Rb2SCl4I2 (I4/mmm)
functional: PBEsol
compression modulus: 17 GPa

KScPo2 (P63/mmc)
functional: PBEsol
compression modulus: 29 GPa

SrCoO6Br (P312)
functional: PET-OMat-S (machine-learned potential)
compression modulus: 105 GPa

ScAsO4 (Pbcn)
functional: PBEsol
compression modulus: 156 GPa

CaPdO3 (Cmcm)
functional: r2SCAN
compression modulus: 162 GPa

InGaAlBSb4 (Pm)
functional: PET-OMat-S (machine-learned potential)
compression modulus: 50 GPa

Sn2TeSe2S4 (C2)
functional: rVV10
compression modulus: 33 GPa

Sc3MoRu2 (P4/mmm)
functional: PBEsol
compression modulus: 140 GPa

CaMnS2O8 (C2/m)
functional: B3LYP
compression modulus: 55 GPa

BaSrInAsO6 (F-43m)
functional: PBEsol
compression modulus: 153 GPa

AgGaSiSe4 (I-4)
functional: PET-OMAD-S (machine-learned potential)
compression modulus: 35 GPa

VNb3 (Fm-3m)
functional: PBEsol
compression modulus: 183 GPa

ordered In0.25Ga0.75Sb (P-4m2)
functional: PET-MAD-S 1.6 (machine-learned potential)
compression modulus: 46 GPa

Zn3NCl2I (Pm)
functional: MACE-MPA-0+D3(BJ) (machine-learned potential)
compression modulus: 34 GPa

CrCo4 (I4/m)
functional: PBEsol
remark: doubtful
compression modulus: 225 GPa

Hf2SnSSe5 (P3m1)
functional: vdW-DF2
compression modulus: 28 GPa